Simulation summary

LAK predicts that BaMn2As2 in I4/mmm, No. 139 has a net spin moment of 0.00 Bohr magnetons per atom.

rev-vdW-DF2 gives a two-dimensional crystal of HfVS3Se (keeping the HfSnS3Se lattice) a net spin moment of 0.17 Bohr magnetons per atom.

AM05 predicts that FeNiB2 in Amm2, No. 38 (uniaxially strained by +2% along [010], zero transverse strain) has a net spin moment of 0.23 Bohr magnetons per atom.

rSCAN gives FeSb in Cmcm, No. 63 ((001) biaxial strain, ε = +0.5%) a net spin moment of 0.00 Bohr magnetons per atom.